First-principles data

DFT-r2SCAN predicts that the V_Al–Cl complex in niobium trialuminide (I4/mmm) (symmetry-distinct Al site of lowest energy, 4 Cl–Nb and 8 Cl–Al contacts, vacancy creation included, Cl via conversion of HCl to H2, elemental Al reservoir) (remark: not checked against measurements) has an E_sol (no ZPE) of 4.04 eV and a heat of solution with zero-point correction of 4.02 eV.